Calculations on an H atom (of a hydroxyl; nearest O at 0.975 and 2.08 Å; its O has Zn at 2.00 Å (which has 5 O), Ga at 2.05 Å (6 O), In at 2.25 Å (6 O)) at interstitial H (charge -1; as a hydroxyl; nearest metals Zn at 2.5 Å, Ga at 2.8 Å, In at 2.9 Å, Zn at 3.0 Å and Ga at 3.1 Å) in amorphous InGaZnO4 (cooled at 270 K/ps) with HSE06 on r2SCAN geometries (remark: such values missed their lab check, which had only other elements; a learned potential made the glass; metals trap two of the electrons, and in HSE06 such forms are almost never as stable as charge +1; includes a lasting rearrangement of the glass) yield a ²H QCC (C_Q) of 0.268 MHz and an asymmetry parameter of the nuclear quadrupole interaction of 0.01. With LAK on r2SCAN geometries, we obtain for an H atom (neighbours Zn at 1.78 Å (which has 3 O), In at 1.90 Å (4 O); nearest O at 2.74 and 2.75 Å) at an O vacancy holding one H (charge +1; as H on metal; the missing O was bonded to 1 In and 3 Zn; nearest metals In at 1.9 Å, Zn at 2.0 Å, Zn at 2.0 Å, Zn at 2.3 Å and Zn at 3.4 Å) in amorphous ternary oxide containing indium and zinc in a mole ratio of 1 to 3 (remark: such values missed their lab check, which had only other elements; a learned potential made the glass; includes a lasting rearrangement of the glass) a ²H QCC (C_Q) of 0.059 MHz and an asymmetry parameter of the nuclear quadrupole interaction of 0.21. With r2SCAN meta-GGA, we obtain for an H atom (neighbours Zn at 1.70 Å (which has 3 O), Zn at 1.98 Å (3 O), In at 2.11 Å (4 O); nearest O at 2.80 and 2.84 Å) at an O vacancy holding two H (charge +2; as one H on metal and a hydroxyl; the missing O was bonded to 1 In and 3 Zn; nearest metals Zn at 1.9 Å, Zn at 2.2 Å, In at 2.3 Å, Zn at 2.8 Å and Zn at 3.1 Å) in amorphous ternary oxide containing indium and zinc in a mole ratio of 1 to 5 (remark: such values missed their lab check, which had only other elements; a learned potential made the glass) a ²H QCC (C_Q) of 0.045 MHz and an asymmetry parameter of the nuclear quadrupole interaction of 0.54. Calculations on an H atom (neighbours Zn at 1.65 Å (which has 3 O), In at 1.82 Å (5 O); nearest O at 2.60 and 2.73 Å) at an O vacancy holding one H (charge -1; as H on metal; the missing O was bonded to 1 In, 1 Ga and 2 Zn; nearest metals In at 1.8 Å, Zn at 2.0 Å, Zn at 2.3 Å, Ga at 2.7 Å and Ga at 3.5 Å) in amorphous In-Ga-Zn oxide (In:Ga:Zn = 2:1:1) with r2SCAN meta-GGA (remark: such values missed their lab check, which had only other elements; a learned potential made the glass; it may ionize in a larger cell; metals trap two of the electrons, and in HSE06 such forms are almost never as stable as charge +1) yield a ²H QCC (C_Q) of 0.093 MHz and an asymmetry parameter of the nuclear quadrupole interaction of 0.01. Calculations on an H atom (neighbours In at 1.88 Å (which has 5 O), In at 2.05 Å (4 O); nearest O at 2.56 and 2.57 Å) at an O vacancy holding two H (charge 0; as two H on metals; the missing O was bonded to 2 In and 1 Ga; nearest metals Ga at 1.8 Å, In at 2.1 Å, In at 2.4 Å, Ga at 3.4 Å and Zn at 3.5 Å) in amorphous InGaZnO_x (In/Ga/Zn molar ratio 3/1/2) with LAK on r2SCAN geometries (remark: such values missed their lab check, which had only other elements; a learned potential made the glass) yield a ²H QCC (C_Q) of 0.038 MHz and an asymmetry parameter of the nuclear quadrupole interaction of 0.58. Calculations on an H atom (neighbours Ga at 1.58 Å (which has 3 O), In at 2.11 Å (3 O); nearest O at 2.58 and 2.68 Å) at an O vacancy holding one H (charge -1; as H on metal; the missing O was bonded to 2 In and 1 Ga; nearest metals Ga at 1.7 Å, In at 2.3 Å, In at 2.4 Å, Ga at 3.1 Å and In at 3.2 Å) in amorphous ternary oxide containing indium and gallium in a mole ratio of 1 to 1 with LAK on r2SCAN geometries (remark: such values missed their lab check, which had only other elements; a learned potential made the glass; metals trap two of the electrons, and in HSE06 such forms are almost never as stable as charge +1) yield a ²H QCC (C_Q) of 0.080 MHz and an asymmetry parameter of the nuclear quadrupole interaction of 0.15. With LAK on r2SCAN geometries, we obtain for an H atom (of a hydroxyl; nearest O at 1.014 and 1.59 Å; its O has Zn at 2.02 Å (which has 4 O), In at 2.13 Å (5 O), In at 2.52 Å (6 O)) at interstitial H (charge +1; as a hydroxyl; nearest metals Zn at 2.5 Å, In at 2.5 Å, Ga at 2.6 Å, Zn at 2.7 Å and Zn at 3.0 Å) in amorphous InGaZnO_x (In/Ga/Zn molar ratio 5/1/6) (remark: such values missed their lab check, which had only other elements; a learned potential made the glass; includes a lasting rearrangement of the glass) a ²H QCC (C_Q) of 0.158 MHz and an asymmetry parameter of the nuclear quadrupole interaction of 0.07. Calculations on an H atom (of a hydroxyl; nearest O at 1.035 and 1.46 Å; its O has Ga at 1.83 Å (which has 4 O), Zn at 2.00 Å (4 O)) at interstitial H (charge +1; as a hydroxyl; nearest metals Ga at 2.3 Å, Zn at 2.3 Å, Ga at 2.4 Å, Ga at 2.6 Å and Zn at 2.8 Å) in amorphous ternary oxide containing gallium and zinc in a mole ratio of 1 to 1 with r2SCAN meta-GGA (remark: such values missed their lab check, which had only other elements; a learned potential made the glass) yield a ²H QCC (C_Q) of 0.122 MHz and an asymmetry parameter of the nuclear quadrupole interaction of 0.09. Calculations on an H atom (of a hydroxyl; nearest O at 0.978 and 2.04 Å; its O has Ga at 1.87 Å (which has 4 O), In at 2.21 Å (5 O)) at interstitial H (charge -1; as a hydroxyl; nearest metals Ga at 2.5 Å, In at 2.7 Å, Ga at 3.2 Å, In at 3.2 Å and Ga at 3.5 Å) in amorphous InGaZnO_x (In/Ga/Zn molar ratio 2/2/1) with r2SCAN meta-GGA (remark: such values missed their lab check, which had only other elements; a learned potential made the glass; it may ionize in a larger cell; metals trap two of the electrons, and in HSE06 such forms are almost never as stable as charge +1; includes a lasting rearrangement of the glass) yield a ²H QCC (C_Q) of 0.260 MHz and an asymmetry parameter of the nuclear quadrupole interaction of 0.05. Calculations on an H atom (neighbours In at 1.83 Å (which has 5 O), In at 2.01 Å (5 O); nearest O at 2.30 and 2.54 Å) at interstitial H (charge -1; as H on metal; nearest metals In at 1.8 Å, In at 2.0 Å, In at 2.9 Å, In at 3.0 Å and Ga at 3.0 Å) in amorphous In-Ga-Zn oxide (In:Ga:Zn = 4:1:1) with LAK on r2SCAN geometries (remark: such values missed their lab check, which had only other elements; a learned potential made the glass; usually not the lowest form at this charge) yield a ²H QCC (C_Q) of 0.043 MHz and an asymmetry parameter of the nuclear quadrupole interaction of 0.51. Calculations on an H atom (neighbours In at 1.97 Å (which has 5 O), In at 2.00 Å (4 O); nearest O at 2.50 and 2.54 Å) at an O vacancy holding two H (charge 0; as two H on metals; the missing O was bonded to 1 In and 2 Ga; nearest metals Ga at 1.9 Å, In at 2.4 Å, In at 3.1 Å, Ga at 3.3 Å and Ga at 3.4 Å) in amorphous ternary oxide containing indium and gallium in a mole ratio of 1 to 2 with LAK on r2SCAN geometries (remark: such values missed their lab check, which had only other elements; a learned potential made the glass; includes a lasting rearrangement of the glass; the sign means little, as η is near 1) yield a ²H QCC (C_Q) of -0.029 MHz and an asymmetry parameter of the nuclear quadrupole interaction of 0.93. With LAK on r2SCAN geometries, we obtain for an H atom (of a hydroxyl; nearest O at 0.973 and 2.01 Å; its O has Ga at 1.98 Å (which has 5 O), Ga at 2.24 Å (5 O), In at 2.27 Å (6 O)) at interstitial H (charge -1; as a hydroxyl; nearest metals Ga at 2.5 Å, In at 2.5 Å, Ga at 2.5 Å, Ga at 2.8 Å and In at 2.9 Å) in amorphous ternary oxide containing indium and gallium in a mole ratio of 1 to 5 (remark: such values missed their lab check, which had only other elements; a learned potential made the glass; metals trap two of the electrons, and in HSE06 such forms are almost never as stable as charge +1) a ²H QCC (C_Q) of 0.267 MHz and an asymmetry parameter of the nuclear quadrupole interaction of 0.04.